Calculated properties

With rSCAN, we obtain for ordered In₀.₅Al₀.₅P₀.₂₅As₀.₇₅ [Cmm2] a computed energy band gap of 1.4 eV. With r²SCAN+rVV10, we obtain for the neutral Y vacancy in Y₂Ni₄Ga₃Si [P4̄m2] (cell size N_atoms = 30) a density of electronic states g(E) within roughly 0.4 eV on either side of the Fermi level of 0.594 states/eV per atom. Calculations on the neutral C interstitial in RuCoAl₂ [Pmm2] (relative to the pure elements, supercell of 24 atoms) with OFR2 (remark: doubtful: it includes the strain energy of another functional's geometry) yield a formation enthalpy of 1.8 eV. With HSE06, we obtain for Pd at the Pt position (14-fold site) in Fe₃Co₃Pt₂Ni₂ [Pm] (substitution level 1/6) (remark: doubtful: the cells may be in different spin or electronic states, so their differences needn't come from the stated change) a density of electronic states g(E) within roughly 0.4 eV on either side of the Fermi level of 0.305 states/eV per atom, a spin polarization P close to the Fermi level of -35.99 %, a total spin magnetic moment of the cell of 52.83 μB and a maximum spin magnetic moment on a single atom of 3.310 μB. With r²SCAN+D3(BJ), we obtain for an atomically thin sheet of cadmium bromide [R3̄m] (3-layer stack) an ionization potential of 7.6 eV. Calculations on a film with its surfaces parallel to the (110) planes of WNi₂ (film thickness ~11 Å, {111}-oriented with respect to the parent cubic axes, Fe in place of the outermost Ni) with HSE06 yield a magnetic moment of 0.6 μB/atom. Calculations on the (100) surface of SrIrBN [P4/nmm] (13.1 Å film) with optB88-vdW yield a density of electronic states g(E) within roughly 0.2 eV on either side of the Fermi level of 0.478 states/eV per atom. Calculations on Hg substituting for Ga (site 2 of 2) in CaGa4O7 [C2/c] (1 in 8) with SOGGA11 yield a total spin magnetic moment of the cell of 1 μB and a maximum spin magnetic moment on a single atom of 0.374 μB. With MACE-MPA-0+D3(BJ) (machine-learned potential), we obtain for ordered MgZn₂In₁.₅Ga₀.₅O₆ [Pm] a K0 of 126 GPa. With PBEsol, we obtain for the (10-11) surface of Rh3Sn4 [R-3m] (7.0 Å film) a surface energy per unit area of 1.0 J/m2. With EAM (force field), we obtain for a (112̄0)-oriented TiAuAl surface [P6̄m2] (slab thickness = 4.3 Å) a surface energy per unit area of 0.9 J/m2. With TASK, we obtain for ordered ZnSi₀.₅Ge₀.₅P₂ [Pm] a density of electronic states g(E) within roughly 0.4 eV on either side of the Fermi level of 0.069 states/eV per atom. Calculations on the neutral Y vacancy in YRh₇ [Fm3̄m] (cell size N_atoms = 32) with LDA yield a density of electronic states g(E) within roughly 0.4 eV on either side of the Fermi level of 1.189 states/eV per atom. With LAK, we obtain for Cd at the Ag position (site 2 of 4) in Ag₉Ga₂Sn [P4/mmm] (substitution level 1/18) (remark: doubtful: it includes the strain energy of another functional's geometry) a substitution energy E_sub of -0.1 eV. With PET-OMAD-S (machine-learned potential), we obtain for Pd₅AuIn₆ [P2/m] (remark: doubtful; without LO-TO splitting) a top zone-centre optical mode of 164 cm⁻¹. Calculations on PtNb2S6 [C2/m] with r²SCAN+D3(BJ) yield a lattice constant a of 11.84 Å, a lattice parameter b of 3.271 Å, a cell length c of 9.916 Å, a ρ_calc of 5.506 g/cm^3, a mean nearest-neighbour distance of 2.396 Å and an angle between the a and c axes of the conventional cell of 115.8 deg. With rSCAN, we obtain for Y at the Ca position in SrCaGe [P4/nmm] (substitution level 1/8) (remark: doubtful: the moment doesn't fit the electron count, so bands are partly filled on this k-mesh) a total spin magnetic moment of the cell of 0.778 μB and a maximum spin magnetic moment on a single atom of 0.103 μB. Calculations on Al at the Zn position (site 6 of 8) in ordered ZnS₀.₃₇₅Te₀.₆₂₅ [Pm] (substitution level 1/16) with r2SCAN yield a lattice constant a of 9.869 Å, a lattice parameter b of 4.172 Å, a cell length c of 9.869 Å, an average of the 4 shortest interatomic distances from the doping site of 2.531 Å and a relative variation of the volume per atom of 1.264 %. With PET-MAD-S 1.6 (machine-learned potential), we obtain for K4AgCl5 [I4] a C44 of 6.55 GPa, a Poisson's ratio (Voigt–Reuss–Hill average) of 0.290, a longitudinal wave velocity of the polycrystalline aggregate of 3.714 km/s, an aggregate shear-wave velocity VS of 2.020 km/s and an elastic-constant Debye temperature TD of 218.4 K. Calculations on a neutral Hg antisite on the Mn site in HgMnO₃ [R3̄] (cell size N_atoms = 40) with r²SCAN+rVV10 yield a total spin magnetic moment of the cell of 1 μB and a maximum spin magnetic moment on a single atom of 2.582 μB. With r²SCAN+rVV10, we obtain for W at the Cr position in SrMnCr₂O₈ [P3̄] (substitution level 1/6) (remark: not the ground state) a total spin magnetic moment of the cell of 15 μB and a maximum spin magnetic moment on a single atom of 4.064 μB. Calculations on CoTi₂Se₄ [C2/m] with r2SCAN (remark: doubtful) yield a heat of formation of -1.1 eV atom⁻¹. With r2SCAN, we obtain for the neutral Ga vacancy in Mn₄ZnGaC₂ [P6̄m2] (relative to the pure elements, supercell of 32 atoms) a formation enthalpy of 1.9 eV. Calculations on a neutral S antisite on the Se site in ordered ScSe₀.₈S₀.₂ [I4/m] (relative to the pure elements, supercell of 30 atoms) with PET-MAD-S 1.6 (machine-learned potential) yield a formation enthalpy of -0.6 eV.